At the r2SCAN meta-GGA level, a dilute Y dopant in GeSiTi2 in P21/m (remark: it replaces Ti) shows an enthalpy of solution at saturation of 1.51 eV and a volume difference relative to the pure host of 13.2 Å³ per solute atom. According to HSE06 hybrid DFT, F on O's site next to a vacancy of Al in rhombohedral LaAlO3 in R-3c (remark: the host may rearrange around F_O–v_Al(0)) has a binding energy (energy cost of separating the pair) for neutral defects of 5.25 eV.